DFT results

Calculations on the reaction Si-O + H2O → Si-OH + H-O of one molecule with one Si-O bond in organosilicate glass (SiCOH) with one methyl group to three Si (modelled as Si30C10O55H30) (at one 1.64 Å bond picked for a low transition state, with the attacked Si bonded to 3 O and 1 C, and the leaving O to 2 Si at an angle of 124° to the bond, in the product) with r2SCAN+rVV10 (remark: the glass is a bond-switching model) yield a Si···O separation of the attacked centre and the leaving atom of 3.30 Å, a Si(attacked)–O(molecule) distance of 1.64 Å, a distance d(O–H) between the molecule's O and the H being transferred of 1.75 Å and an internuclear distance r from the migrating H to the leaving-group O of 0.98 Å.